DFT results

an isolated pair of neutral N and Pd atoms, lowest electronic state found, the interaction energy over the bare nuclei's repulsion by scalar-relativistic r²SCAN (remark: not checked against measurements) -> screening function (1 Å apart) 0.00771, screening function (1.1 Å apart) 0.00470, screening function (1.2 Å apart) 0.00262, screening function (1.3 Å apart) 0.00119, screening function (1.4 Å apart) 0.000234, screening function (1.5 Å apart) -0.000372
isolated system of one neutral iodine atom and one neutral gold atom, lowest electronic state found, the interaction energy over the bare nuclei's repulsion by scalar-relativistic r²SCAN (remark: not checked against measurements) -> screening function (0.9 Å apart) 0.00821, screening function (1 Å apart) 0.00577, screening function (1.1 Å apart) 0.00402, screening function (1.2 Å apart) 0.00279, screening function (1.3 Å apart) 0.00192, screening function (1.4 Å apart) 0.00132
isolated system of one neutral vanadium atom and one neutral strontium atom, lowest electronic state found, the interaction energy over the bare nuclei's repulsion by scalar-relativistic r²SCAN (remark: not checked against measurements; r2SCAN's free V atom has a configuration that isn't the lowest in CCSD(T)) -> screening function (2.6 Å apart) -0.000126
isolated system of one neutral magnesium atom and one neutral aluminum atom, lowest electronic state found, the interaction energy over the bare nuclei's repulsion by scalar-relativistic r²SCAN (remark: not checked against measurements) -> screening function (2.4 Å apart) -0.000175, screening function (2.6 Å apart) -0.000552
isolated system of one neutral magnesium atom and one neutral calcium atom, lowest electronic state found, the interaction energy over the bare nuclei's repulsion by scalar-relativistic r²SCAN (remark: not checked against measurements) -> screening function (1.5 Å apart) 0.00549, screening function (1.6 Å apart) 0.00436, screening function (1.8 Å apart) 0.00295, screening function (2 Å apart) 0.00212, screening function (2.2 Å apart) 0.00156, screening function (2.4 Å apart) 0.00103
isolated system of one neutral oxygen atom and one neutral molybdenum atom, lowest electronic state found, the interaction energy over the bare nuclei's repulsion by scalar-relativistic r²SCAN (remark: not checked against measurements) -> screening function (0.15 Å apart) 0.341, screening function (0.2 Å apart) 0.267, screening function (0.25 Å apart) 0.210, screening function (0.3 Å apart) 0.165, screening function (0.35 Å apart) 0.131, screening function (0.4 Å apart) 0.105
an isolated pair of neutral Co and I atoms, lowest electronic state found, the interaction energy over the bare nuclei's repulsion by scalar-relativistic r²SCAN (remark: not checked against measurements) -> screening function (0.7 Å apart) 0.0226, screening function (0.8 Å apart) 0.0159, screening function (0.9 Å apart) 0.0111
Ru–Ru pair (neutral atoms, isolated), lowest electronic state found, the interaction energy over the bare nuclei's repulsion by scalar-relativistic r²SCAN (remark: not checked against measurements) -> screening function (1.3 Å apart) 0.00169, screening function (1.4 Å apart) 0.000973, screening function (1.5 Å apart) 0.000500, screening function (1.6 Å apart) 0.000200, screening function (1.8 Å apart) -8.06e-05, screening function (2 Å apart) -0.000189
isolated system of one neutral silver atom and one neutral tin atom, lowest electronic state found, the interaction energy over the bare nuclei's repulsion by scalar-relativistic r²SCAN (remark: not checked against measurements) -> screening function (0.8 Å apart) 0.0155, screening function (0.9 Å apart) 0.0109, screening function (1 Å apart) 0.00787, screening function (1.1 Å apart) 0.00567, screening function (1.2 Å apart) 0.00400, screening function (1.3 Å apart) 0.00276
isolated system of one neutral beryllium atom and one neutral calcium atom, lowest electronic state found, the interaction energy over the bare nuclei's repulsion by scalar-relativistic r²SCAN (remark: not checked against measurements) -> screening function (2.2 Å apart) 0.00121, screening function (2.4 Å apart) 0.000266, screening function (2.6 Å apart) -0.000147, screening function (2.8 Å apart) -0.000568
isolated system of one neutral potassium atom and one neutral hafnium atom, lowest electronic state found, the interaction energy over the bare nuclei's repulsion by scalar-relativistic r²SCAN (remark: not checked against measurements; lacks spin-orbit coupling, which matters here) -> screening function (1.6 Å apart) 0.00114, screening function (1.8 Å apart) 0.000613, screening function (2 Å apart) 0.000329, screening function (2.2 Å apart) 0.000175, screening function (2.4 Å apart) 8.23e-05, screening function (2.6 Å apart) 2.14e-05
isolated system of one neutral iridium atom and one neutral mercury atom, lowest electronic state found, the interaction energy over the bare nuclei's repulsion by scalar-relativistic r²SCAN (remark: not checked against measurements; lacks spin-orbit coupling, which matters here) -> screening function (1.2 Å apart) 0.00194, screening function (1.3 Å apart) 0.00137, screening function (1.4 Å apart) 0.000956, screening function (1.5 Å apart) 0.000666, screening function (1.6 Å apart) 0.000460, screening function (1.8 Å apart) 0.000206